LuCu2Si2 [No. 139] / GGA-PBE / enthalpy of formation: -0.54 eV atom⁻¹
Ag3ICl2 [No. 63] / GGA-PBEsol / net spin moment: 0.00 μB/atom
BaPtIn(001) surface [No. 129] / RPBE / nitrogen adsorption energy calculated with the RPBE functional: 0.68 eV
AcBO3(111) surface [No. 11] / r²SCAN+rVV10 / surface energy per unit area: 0.97 J/m2